{"compound": "Al2Ga-coordinated Se replacing an N dangling-bond atom near the SiO2/Al0.25Ga0.75N interface on the polar faces of Al0.25Ga0.75N", "system": "depth 1.0 Å in the Al0.25Ga0.75N, N-polar (000-1) face against SiO2, interface 2", "method": "r²SCAN", "remark": "one site in one model; not checked against measurements", "passivation reaction energy (negative if exothermic) exchanging atoms with trigonal Se and N2 molecules (Fermi level at mid-gap of Al0.25Ga0.75N) [eV]": 0.10}
{"compound": "N dangling bond backed by three Al, with the N replaced by Se, near the Al2O3/Al0.25Ga0.75N(0001) interface", "system": "depth 1.3 Å in the Al0.25Ga0.75N, N-polar (000-1) face against Al2O3, interface 2", "method": "HISS", "remark": "one site in one model; not checked against measurements", "passivation reaction energy (negative if exothermic) exchanging atoms with trigonal Se and N2 molecules (Fermi level at mid-gap of Al0.25Ga0.75N) [eV]": -0.40}